First-principles data

compound  space group  method  HSE06 Fermi surface complexity factor for electrons  smallest principal electron effective mass (HSE06) [m_e]  m_e* (HSE06, heaviest direction) [m_e]  smallest HSE06 direct gap between the first and second conduction bands near the band edge [eV]  assured electron Fermi-surface complexity factor N_v*K* at the HSE06 level  assured DOS mass m_d* for electrons from HSE06 [m_e]
B20 osmium monosilicide  -  HSE06  4.1  1.48  1.48  0.15  4.1  3.79
MoYN3  C2/c, monoclinic  HSE06  2.3  1.02  3.34  0.00  2  2.23
YInSe2  R-3m  HSE06  7.1  0.64  1.80  0.01  7.1  3.00
CuGa3As2Te2  P-4m2  HSE06  1.1  0.11  0.12  0.56  0.9  0.08
CdTl2GeTe4  I-42m, tetragonal  HSE06  2.7  0.34  0.34  0.67  1.9  0.51
SnInBr3  R3c, rhombohedral  HSE06  0.9  0.76  0.98  0.27  0.9  0.85
Sr3Ge2P4  P21/c, monoclinic  HSE06  3.6  0.42  3.08  0.00  3.1  1.07
Ba3Ge2As4  P21/c, monoclinic  HSE06  2.8  0.51  1.58  0.00  2.6  1.37
HfZnN2  P3m1, trigonal  HSE06  9.6  0.66  2.41  1.78  8.6  3.47
InAuZr  F-43m, cubic  HSE06  4.3  0.40  0.40  1.2  4.3  1.05
CdIn3AsTe4  P1  HSE06  0.9  0.11  0.11  2.06  0.9  0.10
SnAl2ZnP4  I-42m, tetragonal  HSE06  1  0.42  0.68  0.09  1  0.56